With rev-vdW-DF2, we obtain for CCHCHCHC adsorbed on Al/Co-terminated CoAl(110) an adsorbate net charge from Bader charge analysis of -1.63 e, an adsorbate-induced work function change, one adsorbate per 0.91 nm² of -0.55 eV and a highest unscaled harmonic adsorbate frequency ω_max of 3068 cm-1.
Calculations on a Xe atom (no bond to the surface) of reacted XeF2 (split into Xe (with no bond to the surface) and 2 × F (on Si)) on dimerized Si(100) (2×1) with a monolayer of Cl, one on each dimer atom (coverage 0.85 × 10¹⁴ cm⁻²) with HSE06 ΔSCF on r²SCAN+rVV10 geometries (remark: its lab check passed, but had no case like this; other products may be lower) yield a Xe 3d5/2 BE (vs. E_vac of the adsorbate-free surface, one-point calibration to experiment) of 675.49 eV.
With transition-state theory on CCSD(T)//PBE0-D3(BJ), we obtain for the gas-phase reaction IrHBr2 → IrBr + HBr (remark: not checked against measurements; the saddle lies below the separated products; spin-orbit coupling is treated only roughly; the program warned about an electronic state) a log10 of the high-pressure-limit rate constant in s⁻¹ at 200 °C of -7.5, a log10 of the high-pressure-limit rate constant in s⁻¹ at 300 °C of -3.4 and a log10 of the high-pressure-limit rate constant in s⁻¹ at 400 °C of -0.4.
Calculations on a surface Al atom (bonded to 9 Al, and to Hf of the adsorbate; 0.1 Å below the adsorbate-free surface's top heavy atom; one of 3 alike) beside the adsorbed product of the step Hf(NMe2)4 → Hf(NMe2)3* + NMe2* on bare Al(111) (coverage 0.91 per nm²) with r²SCAN on r²SCAN+rVV10 geometries (remark: the product may have lower forms) yield an initial-state Bader charge of Al (no core hole) of -0.19 e, an Al Bader charge (core-hole state, incl. hole charge) of -1.64 e and a range (max − min) of Al 2p3/2 shifts over like atoms in the initial-state approximation of 0.32 eV.
Calculations on one Mo atom on suspended single-layer h-BN with a double vacancy with r²SCAN+rVV10 (remark: this method missed its lab check) yield an E_ads at the most favorable site, referenced to the isolated atom, positive for binding of 7.58 eV, an energy at the penetration transition state, referenced to the free atom of -6.34 eV, a most favourable site energy per Mo atom relative to bulk Mo of -1.59 eV, an energy relative to bulk Mo at the transition state for passing through of -0.34 eV, an energy at the most stable site relative to an adatom on the pristine sheet of -7.33 eV and a relative energy of the pass-through transition state (zero: adatom on pristine sheet) of -6.09 eV.
Calculations on a polycrystalline bcc W interconnect line with a 0.5 nm nonconducting liner (trench AR 2, 295 K, non-specular walls, grains one line-width long) with PBEsol with spin–orbit coupling + a Boltzmann-Landauer line model (remark: not checked against measurements; some of the line model's inputs missed their lab checks) yield a resistance per length, 8 nm wide trench of 3550 Ω/μm, a resistance per length, 10 nm wide trench of 1770 Ω/μm, a resistance per length, 15 nm wide trench of 530 Ω/μm, a resistance per length, 20 nm wide trench of 233 Ω/μm and a resistance per length, 50 nm wide trench of 20.2 Ω/μm.
With r²SCAN on r²SCAN+rVV10 geometries, we obtain for the reaction As-Se + H2O → As-OH + H-Se of one molecule with one As-Se bond in a-As2Se3 (one site chosen for a low-lying TS, d(As–Se) = 2.52 Å, ∠As–Se–As = 87°, 3 Se on the attacked As, 2 As on the leaving Se) (remark: barely checked against measurements; a learned potential made the glass; probably about 0.2 eV too low, to judge by coupled cluster on molecules; includes a lasting rearrangement of the glass) a transition state energy ETS (referenced to the free gas and pristine glass) of 0.68 eV.
Calculations on Mg on In's site with added H near the interface of amorphous HfO2 on amorphous In3GaZn2O8 (3.2 Å into the amorphous In3GaZn2O8 from interface 1) with HISS (remark: one site in one model; shallow levels aren't counted) yield a stable charge state at the VBM of amorphous In3GaZn2O8 of 2 e and a stable charge state with the Fermi level at the conduction band minimum of a-In3GaZn2O8 of 0.00 e.